[LAK on r²SCAN geometries] amorphous InGaZnO4 of low density (4.75 g/cm³), O atom (bonded to 1 In and 2 Ga at 1.85 to 2.12 Å), defect-free, quenched sample 4 (remark: such values missed their lab check; a learned potential made the glass): quadrupole coupling C_Q of ¹⁷O = 4.98 MHz
[TASK on r²SCAN geometries] Si:As (Fd-3m, [As] = 9.2×10²⁰ cm⁻³, 1.85% of Si sites), neutral dopants on a regular lattice, r2SCAN cell of the dopant-free crystal, SOC off (remark: not checked against measurements): shift of the valence band edge on doping (aligned at the host's cores) = -0.065 eV, spectral weight kept by the valence band edge = 99 %, share of the valence band edge on As = 1.7 %, shift of the conduction band edge on doping (aligned at the host's cores) = -0.085 eV, spectral weight kept by the conduction band edge = 93 %, share of the conduction band edge on As = 4.5 %
[r²SCAN with semicore states] amorphous ternary oxide containing gallium and zinc in a mole ratio of 2 to 1, O atom (bonded to 2 Ga and 1 Zn at 1.81 to 1.99 Å) (the highest in coupling of 3 such), quenched structure 1, no defects (remark: such values missed their lab check; a learned potential made the glass): quadrupole coupling C_Q of ¹⁷O = 5.52 MHz
[r²SCAN+rVV10] La,F-codoped polar orthorhombic HfO2 (Pca2₁) with La on 6.25% of cation sites and F on 3.12% of anion sites, zero external stress, random alloy modelled by one Hf30La2O62F2 SQS: volume per cation site = 33.97 Å³, mean polar displacement of the anions from their fluorite sites = 0.275 Å
[scalar-relativistic CCSD(T)] Ti–Cs pair (neutral atoms, isolated), lowest-energy state found, with respect to the isolated atoms (remark: not checked against measurements): interaction energy (1.6 Å apart) = 20.11 eV, interaction energy (1.8 Å apart) = 9.728 eV, interaction energy (2 Å apart) = 4.671 eV, interaction energy (2.2 Å apart) = 2.272 eV, interaction energy (2.8 Å apart) = 0.227 eV
[r²SCAN on HSE06 geometries] 4H-silicon carbide, complex formed by a substitutional magnesium impurity at the silicon site and a carbon monovacancy (Mg(Si)–V(C)), 4H polytype, charge -1, spin 1/2, on the hexagonal site of C and the quasi-cubic site of Si, about Cs symmetry, nucleus: Si with 4 C at 1.88 to 1.89 Å, 3.03 Å from the atom with the most spin, mean of 2 alike (remark: the isotropic part lacks core polarization): isotropic ²⁹Si hyperfine coupling a = -23.7 MHz, axial ²⁹Si hyperfine coupling b (A∥ = a + 2b) = -2.02 MHz
[LAK on r²SCAN geometries] amorphous In-Ga-Zn oxide (In:Ga:Zn = 1:4:1), Ga atom (bonded to 4 O; 3.23 Å from the defect) at interstitial H (charge -1; as H on metal; nearest metals Ga at 1.6 Å, Ga at 2.2 Å, Ga at 3.2 Å, Ga at 3.3 Å and In at 3.4 Å) (remark: such values missed their lab check; a learned potential made the glass; usually not the lowest form at this charge; includes a lasting rearrangement of the glass): quadrupole coupling C_Q of ⁷¹Ga = 19.2 MHz
[r²SCAN+rVV10] Mo(CO)6 on mono-Cl-terminated Ge(100)-(2×1), both dimer atoms carrying one Cl each, non-dissociative adsorption, θ = 0.78 nm⁻²: net Bader charge on the adsorbate = -0.03 e, vacuum level shift on adsorption = -0.03 eV